First-principles data

Calculations on Zn at the [1-10]-tilt Σ11 (113) symmetric grain boundary in fcc Cu (replacing Cu, 1.18 solute atoms per nm²) with r2SCAN + Landauer transport (remark: this method missed its lab check on pure metals' clean boundaries; may not be converged) yield an impurity-induced excess boundary resistance (resistance × area) of 0.0009 fΩ m², an AR of 0.0659 fΩ m², an electron reflection coefficient R (mean) of 6.96 % and a ballistic Landauer conductance per unit area of 1.055 ×10¹⁵ S/m².
Calculations on H at the Σ7 (21-30)[0001] symmetric tilt grain boundary in hcp Ru (interstitial, 3.28 solute atoms per nm²) with r2SCAN + Landauer transport (remark: this method missed its lab check on pure metals' clean boundaries) yield an impurity-induced excess boundary resistance (resistance × area) of 0.014 fΩ m², an AR of 0.591 fΩ m², an electron reflection coefficient R (mean) of 46.4 % and a ballistic Landauer conductance per unit area of 0.7853 ×10¹⁵ S/m².
Calculations on H at the Σ3 (112)[1-10] symmetric tilt grain boundary (coherent twin) in bcc Mo (interstitial, 2.74 solute atoms per nm²) with r2SCAN + Landauer transport (remark: this method missed its lab check on pure metals' clean boundaries; may not be converged) yield an impurity-induced excess boundary resistance (resistance × area) of 0.006 fΩ m², an AR of 0.659 fΩ m², an electron reflection coefficient R (mean) of 44.2 % and a ballistic Landauer conductance per unit area of 0.6701 ×10¹⁵ S/m².
With r2SCAN + Landauer transport, we obtain for substitutional W (on Si) at the (011) twin interface in Strukturbericht C54 TiSi$_{2}$ (3.53 solutes/nm², a < b < c setting) (remark: this method missed its lab check on pure metals' clean boundaries; may not be converged) an impurity-induced excess boundary resistance (resistance × area) of 0.829 fΩ m², an AR of 1.66 fΩ m², an electron reflection coefficient R (mean) of 50.3 % and a ballistic Landauer conductance per unit area of 0.3039 ×10¹⁵ S/m².
Calculations on Mo substituting for Si at the asymmetric 60° grain boundary (-9 3 4)/(-5 -1 20) in C11b MoSi2 (6.63 antisite defects per nm², lowest-energy structure found) with PBEsol + Landauer transport (remark: the same calculation in r2SCAN missed its lab check on pure metals' clean boundaries; includes any change in the boundary's own structure; a lower structure may exist; sensitive to the cell, as the crystal has few channels) yield an impurity-induced excess boundary resistance (resistance × area) of 11.4 fΩ m².
Calculations on O solute at the Rh Σ5(210)[001] STGB (fcc) (at interstitial sites, 1.24 atoms nm⁻² of solute) with r2SCAN + Landauer transport (remark: this method missed its lab check on pure metals' clean boundaries; may not be converged) yield an impurity-induced excess boundary resistance (resistance × area) of 0.027 fΩ m², an AR of 0.335 fΩ m², an electron reflection coefficient R (mean) of 44.1 % and a ballistic Landauer conductance per unit area of 1.316 ×10¹⁵ S/m².
Calculations on tantalum on the Ni sublattice at the Σ3 (112)[1-10] symmetric tilt grain boundary in NiAl with the CsCl structure (solute coverage 1.24 atoms/nm²) with PBEsol + Landauer transport (remark: the same calculation in r2SCAN missed its lab check on pure metals' clean boundaries; may not be converged) yield an impurity-induced excess boundary resistance (resistance × area) of 0.349 fΩ m², an AR of 0.629 fΩ m², an electron reflection coefficient R (mean) of 39.8 % and a ballistic Landauer conductance per unit area of 0.6322 ×10¹⁵ S/m².
Calculations on Mn at the Σ9 (221)[1-10] symmetric tilt boundary in face-centred cubic Ir (replacing Ir, 2.25 solute atoms per nm²) with LDA + Landauer transport (remark: the same calculation in r2SCAN missed its lab check on pure metals' clean boundaries; what a magnetic solute adds depends strongly on the functional; may not be converged) yield an impurity-induced excess boundary resistance (resistance × area) of 0.073 fΩ m², an AR of 0.678 fΩ m², an electron reflection coefficient R (mean) of 57.4 % and a ballistic Landauer conductance per unit area of 0.8461 ×10¹⁵ S/m².